Simulation summary

- amorphous SiO2 with 1.4 free OH per nm², ligand transfer O* + COF2 → O-COF* + F*, which hands F to a top Si atom (originally bonded to 4 O), 1.45 nm² cell: ωB97M-V//r²SCAN+rVV10 with a CCSD(T) cluster correction (remark: not checked against measurements; one patch of a glass that a learned potential made; the site is in a strained three-membered ring; the surface is metastable, as it has a lower form) intrinsic barrier from the adsorbed state 1.51 eV, ETS − E_separated reactants 1.14 eV, activation barrier in the reverse direction 3.40 eV, overall barrier height, max(Ej − Ei) for state j after state i 1.51 eV
- β-Si3N4(0001) with 6.0 NH2 and 6.0 NH per nm², reaction N-Zr(NEtMe)3* + NH3 + NH3 → N-Zr(NH2)(NEtMe)2* + HNEtMe + NH3 (co-reactant's ligand exchange; following N-H* + Zr(NEtMe)4 → N-Zr(NEtMe)3* + HNEtMe; the grafted Zr is bonded to one NH and one NH2 of the surface), 1.50 nm² cell: rev-vdW-DF2//r²SCAN+rVV10 (remark: r2SCAN+rVV10 missed its lab check on barriers; a higher saddle may lie on the way) barrier height ΔE‡ referenced to the adsorbed reactant state 1.28 eV, barrier height measured from the separated reactants 0.35 eV, reverse energy barrier from the product state before desorption 0.62 eV
- otherwise clean Ge(001)-2×1 under −3.0% in-plane strain, reaction PH2* → PH* + H* (decomposition of an adsorbed fragment; the group's H moves to a surface Ge atom that is two bonds from its site, and its P atom bonds to a surface Ge atom that is two bonds from its site) at the two atoms of one dimer (Ge-PH2 and Ge-H), 2.41 nm² cell: HSE06-D3(BJ)//r²SCAN+rVV10 (remark: r2SCAN+rVV10 missed its lab check on barriers; its electronic state is in doubt; may be too high, as neighbouring dimers tilt alike at a saddle) activation energy 1.60 eV, ΔE‡_rev 1.05 eV